Simulation summary

* the aqueous cleavage of the B-O bond of [B(OH)3-OSiH3]⁻ (a cluster model of borosilicate glass) by HF, 3 further explicit waters, etchant at 1 mol/L, dissociative path: DLPNO-CCSD(T)/CBS//B3LYP-D4 plus ωB97M-V/SMD solvation (remark: this method missed its lab check; the change with temperature is unreliable) common logarithm of the transition-state theory (TST) rate per bond per second in 1 molar etchant at 80 °C 7.5
* the aqueous cleavage of the Ge-O bond of Ge(OGeH3)(OH)2-OGeH3 (a cluster model of GeO2) by H2O2 (keeping its O-O bond), 3 further explicit waters, etchant at 1 mol/L, associative path: LC-ωPBE-D3(BJ)/SMD//B3LYP-D4 (remark: this method missed its lab check; the change with temperature is unreliable) common logarithm of the transition-state theory (TST) rate per bond per second in 1 molar etchant at 80 °C 2.0
* aqueous oxidation of the Ge-H bond of Ge(GeH3)3-H (a cluster model of germanium) by peracetic acid with HF, 3 more explicit waters, c(etchant) = 1 mol/L, etchant preassembled, oxidation in one step: r2SCAN-D4/SMD//B3LYP-D4 (remark: this method missed its lab check; the change with temperature is unreliable; B3LYP-D4 and ωB97M-V disagree, so the saddle may be misplaced; ωB97M-V's barriers for Ge and SiGe are far above those from measured etch rates) decadic logarithm of the Eyring–Polanyi rate per bond in s⁻¹ at 80 °C with the pre-formed etchant complex at 1 mol dm⁻³ 2.8
* Si-N bond scission by aqueous H3PO4 in Si(NH2)3-NH2 (a model cluster for Si3N4), no additional explicit H2O molecules, 1 mol/L etchant, associative route: r2SCAN-D4/SMD//B3LYP-D4 (remark: this method missed its lab check; the change with temperature is unreliable; ωB97M-V's Si-N barriers are far below those from measured etch rates) common logarithm of the transition-state theory (TST) rate per bond per second in 1 molar etchant at 80 °C 7.7, common logarithm of the transition-state theory (TST) rate per bond per second in 1 molar etchant at 160 °C 9.1
* Ge-H cleavage, GeH(SiH3)2-H cluster for SiGe, HF2⁻ with NH4⁺, aqueous, 3 more waters included explicitly, 1 mol dm⁻³ etchant with its components already associated, proceeds directly with no adduct: PBE0-D3(BJ)/SMD//B3LYP-D4 (remark: this method missed its lab check; the change with temperature is unreliable; ωB97M-V's barriers for Ge and SiGe are far above those from measured etch rates) decadic logarithm of the Eyring–Polanyi rate per bond in s⁻¹ at 80 °C with the pre-formed etchant complex at 1 mol dm⁻³ -8.1
* aqueous In(OH)2(H2O)-PH2 + OH⁻ reaction (In–P cleavage, InP cluster model), hydrolysis route, +1 explicit H2O, 1 M etchant: r2SCAN-D4/SMD//B3LYP-D4 (remark: this method missed its lab check; the change with temperature is unreliable; the metal has fewer neighbors than in many solids, so may react far more easily than its film; the metal may hold too few waters; with so few waters the barrier may be far off; ωB97M-V's barriers on metals are below measured ones) common logarithm of the transition-state theory (TST) rate per bond per second in 1 molar etchant at 80 °C -2.3
* breaking of the Si-N bond by OH⁻(aq) in SiN_x modeled as the cluster Si(NH2)2(OH)-NHSiH3, associative attack at 1 molar etchant, with 6 more water molecules included explicitly: r2SCAN-D4/SMD//B3LYP-D4 (remark: this method missed its lab check; the change with temperature is unreliable; ωB97M-V's Si-N barriers are far below those from measured etch rates) common logarithm of the transition-state theory (TST) rate per bond per second in 1 molar etchant at 80 °C 4.3
* the aqueous oxidation of the Si-B bond of SiH2(OH)-BH3⁻ (a cluster model of boron-doped silicon) by H2O2 with NH3, 3 further explicit waters, etchant at 1 mol/L, its parts already together, one-step oxidation: ωB97M-V/C-PCM//B3LYP-D4 (remark: this method missed its lab check; the change with temperature is unreliable) decadic logarithm of the Eyring–Polanyi rate per bond in s⁻¹ at 80 °C with the pre-formed etchant complex at 1 mol dm⁻³ -5.7